Simulation summary

The reaction O-AlH2(NMe3)* + H2O → O-AlH(OH)(NMe3)* + H2 (co-reactant's ligand exchange; following O-H* + AlH3(NMe3) → O-AlH2(NMe3)* + H2; the grafted Al is bonded to one O of the surface) on α-cristobalite SiO2(101) surface with 4.9 single silanol groups/nm² (periodic cell with a 1.63 nm² cross section) was studied in transition-state theory on RPBE//r2SCAN+rVV10 (remark: r2SCAN+rVV10 missed its lab check on barriers; a higher saddle may lie on the way), where its log10 of the rate of crossing the barrier in s⁻¹ (from the gas at 1 Torr, per free site, 100 °C) equals -3.0, its log10 of the rate of crossing the barrier in s⁻¹ (from the gas at 1 Torr, per free site, 200 °C) equals -2.2, its log10 of the rate of crossing the barrier in s⁻¹ (from the gas at 1 Torr, per free site, 300 °C) equals -1.7, its log10 of the rate of crossing the barrier in s⁻¹ (from the gas at 1 Torr, per free site, 400 °C) equals -1.3, its log10 of the rate constant of crossing the barrier in s⁻¹ (from the adsorbed state, 100 °C) equals 3.5 and its log10 of the rate constant of crossing the barrier in s⁻¹ (from the adsorbed state, 200 °C) equals 5.2.

The Y_Hf-Sc_Hf associate in baddeleyite-type hafnium oxide (charge -1, spin 1/2, about C1 symmetry, nucleus: O with 3 Hf at 2.04 to 2.18 Å, 2.7 Å from the atom with the most spin) was studied in HSE06 hybrid DFT (remark: this charge is never the stable one), where its isotropic ¹⁷O hyperfine coupling a equals -10.3 MHz, its axial ¹⁷O hyperfine coupling b (A∥ = a + 2b) equals -8.95 MHz, its net spin on the atom (in its Voronoi cell) equals 0.050 electrons, its net s spin on the atom (in its PAW sphere) equals 0.002 electrons and its net p spin on the atom (in its PAW sphere) equals 0.046 electrons.